Q: What does r2SCAN meta-GGA give for tetragonal NaAlH4?
A: The E_form is -0.21 eV per atom.
In the lab, NaAlH4 (I41/a) shows a formation enthalpy of -115.5 kJ/mol (298 K).

Task: estimate the r2SCAN meta-GGA result for chalcopyrite LiAlTe2.
Answer: E_form -0.85 eV per atom

Q: What does r2SCAN meta-GGA give for BaGa2As2O7 (Pnma)?
A: The E_form is -2.02 eV per atom.

Q: What does r2SCAN meta-GGA give for niobium oxide (Nb2O3) (C2/c, No. 15)?
A: The E_form is -2.55 eV per atom.

Task: estimate the r2SCAN meta-GGA result for GaSnBi intermetallic (I4mm, No. 107).
Answer: E_form 0.22 eV per atom

Task: estimate the r2SCAN meta-GGA result for YMn6Sn6 intermetallic (P6/mmm, No. 191).
Answer: E_form -0.19 eV per atom

Task: estimate the r2SCAN meta-GGA result for Y3Au4Zn2 intermetallic (Amm2, No. 38).
Answer: E_form -0.80 eV per atom

Task: estimate the r2SCAN+D4 result for HfTe3 (P21/m).
Answer: E_form -0.73 eV per atom

Q: What does HSE06 hybrid DFT give for LiNb2O5 (C2/m)?
A: The E_form is -2.58 eV per atom.

Q: What does r2SCAN+rVV10 give for barium zirconium oxide (Ba2Zr7O16) (R-3, No. 148)?
A: The E_form is -3.71 eV per atom.

Q: What does r2SCAN meta-GGA give for cesium silver sulfide (CsAg5S3) (Pmma, No. 51)?
A: The E_form is -0.38 eV per atom.

Q: What does r2SCAN meta-GGA give for HfSnO4 (P2/c)?
A: The E_form is -2.84 eV per atom.

Q: What does r2SCAN meta-GGA give for scandium tantalum nitride (Sc4TaN5) (P6_3/mmc, No. 194)?
A: The E_form is -2.06 eV per atom.

Q: What does r2SCANh give for barium yttrium silver selenide (BaYAgSe3) (Cmcm, No. 63)?
A: The E_form is -1.86 eV per atom.

Q: What does r2SCAN meta-GGA give for Mg7Ag2 intermetallic (P-3m1, No. 164)?
A: The E_form is -0.08 eV per atom.

Q: What does r2SCAN+rVV10 give for In4SbP3 (P-43m)?
A: The E_form is -0.27 eV per atom.

Q: What does GGA-PBEsol give for titanium indium oxide (Ti6In2O) (C2/m, No. 12)?
A: The E_form is -0.80 eV per atom.

Task: estimate the r2SCAN meta-GGA result for sodium palladium antimonide (Na2Pd2Sb) (C2/c, No. 15).
Answer: E_form -0.41 eV per atom

Task: estimate the r2SCAN meta-GGA result for ReIr3 intermetallic (P6_3/mmc, No. 194).
Answer: E_form -0.15 eV per atom

Q: What does r2SCAN meta-GGA give for yttrium palladium germanide (YPdGe2) (Immm, No. 71)?
A: The E_form is -0.80 eV per atom.

Task: estimate the r2SCAN meta-GGA result for LaPdO3 (Pnma).
Answer: E_form -2.15 eV per atom

Task: estimate the r2SCAN meta-GGA result for aluminum molybdenum oxide (Al6MoO12) (R-3, No. 148).
Answer: E_form -2.90 eV per atom

Task: estimate the HSE06+D3 result for lead cadmium iodide (Pb2CdI6) (P-31m, No. 162).
Answer: E_form -0.66 eV per atom

Q: What does r2SCAN+rVV10 give for thorium iridium telluride (Th3IrTe2) (P4/mmm, No. 123)?
A: The E_form is -0.98 eV per atom.

Task: estimate the r2SCAN meta-GGA result for LaAuIn2 intermetallic (I4/mmm, No. 139).
Answer: E_form -0.66 eV per atom

Task: estimate the vdW-DF-cx result for calcium bismuth selenide (Ca2Bi2Se5) (P-3m1, No. 164).
Answer: E_form -1.13 eV per atom

Q: What does r2SCAN+rVV10 give for gallium oxide (GaO) (Imm2, No. 44)?
A: The E_form is -1.74 eV per atom.

Task: estimate the r2SCAN meta-GGA result for Nb2MoRu (Fm-3m).
Answer: E_form -0.28 eV per atom

Task: estimate the r2SCAN meta-GGA result for yttrium aluminum oxide (Y3AlO) (Pm-3m, No. 221).
Answer: E_form -1.49 eV per atom

Task: estimate the r2SCANh result for SrCdSi2P4 (I-4).
Answer: E_form -0.48 eV per atom

Task: estimate the r2SCAN meta-GGA result for Hf6C5O (C2/m, No. 12).
Answer: E_form -1.42 eV per atom

Q: What does r2SCAN meta-GGA give for tungsten silicide (W2Si) (P-31m, No. 162)?
A: The E_form is 0.59 eV per atom.